Simulation summary

formula & symmetry & case & method & energy of formation [eV] \\
\hline
monoclinic Mo2 Nb1 Se8 W1 & Cm & neutral H interstitial (Hᵢ), 24-atom cell, chemical potentials of the pure elements & r2SCAN+rVV10 & 0.65 \\
triclinic Al5 As6 In1 & P1 & neutral Al on the As site (Al_As) (site 3 of 3), 36-atom cell, chemical potentials of the pure elements & r²SCAN & 3.87 \\